DFT results

We ran DFT (r2SCAN) on a Sn_Si center (10-fold site) in Ce5Si3 (cerium silicide) (space group I4/mcm) (1 in every 12 substituted) (remark: doubtful: it includes the strain energy of another functional's geometry) and found that its substitution energy is 0.05 eV.
When Zn substituting for In (next to 2 As and 2 P) in In3Ga2P4As (space group I-4m2) (1 in 9) is calculated with hybrid DFT (HSE06) (remark: doubtful: it includes the strain energy of another functional's geometry), the substitution energy is 0.79 eV.
When a Mo_Ti center (site 2 of 2) in La4Ti3O12 (lanthanum titanium oxide) (space group R-3) (1 in every 6 substituted) is calculated with hybrid DFT (HSE06) (remark: doubtful: it includes the strain energy of another functional's geometry), the substitution energy is 4.70 eV.
We ran hybrid DFT (HSE06) on a Sn_Ti center (5-fold site) in Ti4N3 (titanium nitride) (space group Cmmm) (1 in every 16 substituted) and found that its substitution energy is 6.31 eV.
When a Sr_Cs center in Cs2HfBrI5 (space group I4mm) (1 in every 8 substituted) is calculated with hybrid DFT (HSE06) (remark: doubtful: it includes the strain energy of another functional's geometry), the substitution energy is 1.02 eV.
We ran DFT (PBEsol) on a Pb_Ba center in BaOsF6 (barium osmium fluoride) (space group R-3m) (1 in every 4 substituted) and found that its substitution energy is 5.27 eV.
When a Pt_Ge center in A15 Nb3Ge (1 in every 8 substituted) is calculated with revTPSS (remark: doubtful: it includes the strain energy of another functional's geometry), the substitution energy is -0.18 eV.
When a P_Se center in CdInAlSe4 (cadmium indium aluminum selenide) (space group I-4) (1 in every 20 substituted) is calculated with DFT (LDA) (remark: doubtful: it includes the strain energy of another functional's geometry), the substitution energy is 2.08 eV.
When an In_Cd center (site 1 of 5) in ordered CdS0.2Te0.8 (space group Cm) (1 in every 15 substituted) is calculated with SevenNet-l3i5 (machine-learned potential), the substitution energy is 0.17 eV.
We ran MACE-MPA-0 (machine-learned potential) on Mn substituting for W in ZrWCoSi2 (space group I-4m2) (1 in 5) and found that its substitution energy is -1.60 eV.
We ran r2SCAN+D3(BJ)-ATM on a Ge_In center in a sheet of InS (indium sulfide) (1 in every 18 substituted) (remark: doubtful: it includes the strain energy of another functional's geometry) and found that its substitution energy is 1.94 eV.
When an Au_Pd center in Ti2IrPdCu2Al2 (space group P-4m2) (1 in every 4 substituted) is calculated with DFT (PBEsol), the substitution energy is 0.53 eV.
We ran hybrid DFT (HSE06) on Sb substituting for Sn in Ta3Sn (space group Pm-3n) (1 in 16) and found that its substitution energy is -0.48 eV.
When an Y_Ba center in intermetallic BaCa2Mg (space group C2/m) (1 in every 8 substituted) is calculated with r2SCAN+SOC (remark: doubtful: it includes the strain energy of another functional's geometry), the substitution energy is 0.18 eV.
We ran DFT (r2SCAN) on Pt substituting for Nb (next to 2 Au and 12 Nb) in Nb3Au2 (space group I4/mmm) (1 in 15) and found that its substitution energy is 0.07 eV.
When a S_Te center (site 2 of 4) in GeBi4Te7 (space group P-3m1) (1 in every 21 substituted) is calculated with r2SCAN+rVV10, the substitution energy is -0.14 eV.
We ran rVV10 on a P_Se center (next to 3 Sn) in SnPtS3Se (space group Cm) (1 in every 6 substituted) and found that its substitution energy is 1.50 eV.
We ran MACE-MPA-0 (machine-learned potential) on H substituting for O (6-fold site) in Ba3SrNb2O9 (space group P-3m1) (1 in 18) and found that its substitution energy is 4.39 eV.
When a Sn_Se center (site 4 of 4) in NbSe2 (niobium selenide) (space group P-6m2) (1 in every 24 substituted) is calculated with SevenNet-0 (machine-learned potential) (remark: doubtful: it includes the strain energy of another functional's geometry), the substitution energy is 1.44 eV.
When a Cl_O center (5-fold site) in Ba2CuWO6 (barium copper tungsten oxide) (space group I4/mmm) (1 in every 24 substituted) is calculated with DFT (r2SCAN), the substitution energy is 1.82 eV.
When a Pb_Ge center in GeSb4Se4 (space group P-3m1) (1 in every 4 substituted) is calculated with DFT (LDA) (remark: doubtful: it includes the strain energy of another functional's geometry), the substitution energy is -0.49 eV.
We ran r2SCAN+rVV10 on a S_P center in chalcopyrite CdGeP2 (1 in every 16 substituted) and found that its substitution energy is 0.20 eV.
We ran DFT (r2SCAN) on Pd substituting for In in CuAu-ordered CuInS2 (space group P-4m2) (1 in 8) and found that its substitution energy is 1.99 eV.
When Cr substituting for Mn in Sr2MnS2F2 (space group P-4m2) (1 in 4) is calculated with hybrid DFT (HSE06) (remark: doubtful: it includes the strain energy of another functional's geometry), the substitution energy is 1.05 eV.
We ran DFT (PBEsol) on substitutional vanadium on the Ti site in L12 TiPd3 (1 in every 8 substituted) and found that its substitution energy is 1.75 eV.
When a Br_P center (next to 3 Hf and 3 Zr) in HfZr3Sb2P2 (space group P3m1) (1 in every 8 substituted) is calculated with hybrid DFT (HSE06), the substitution energy is 3.09 eV.
When a Bi_Se center in CoSe (cobalt selenide) (space group R3m) (1 in every 15 substituted) is calculated with DFT (PBEsol), the substitution energy is 1.22 eV.
We ran r2SCAN+D3(BJ) on a P_S center (site 2 of 3) in MoVS3Se (space group Pmm2) (1 in every 12 substituted) and found that its substitution energy is 1.87 eV.
When Zn substituting for Ga in ScGaAl (space group P-6m2) (1 in 12) is calculated with PET-OMAD-S (machine-learned potential), the substitution energy is 0.20 eV.
We ran hybrid DFT (HSE06) on Ga substituting for Zn in AgCuZnGeTe4 (space group I-4) (1 in 5) (remark: doubtful: it includes the strain energy of another functional's geometry) and found that its substitution energy is 0.70 eV.
When an In_Al center (site 3 of 4) in intermetallic Ti3Al7 (space group P-1) (1 in every 21 substituted) is calculated with rev-vdW-DF2 (remark: doubtful: it includes the strain energy of another functional's geometry), the substitution energy is 0.82 eV.
We ran DFT (PBEsol) on an As_O center (2-fold site) in InSeO3F (space group P2_1/m) (1 in every 12 substituted) and found that its substitution energy is 4.60 eV.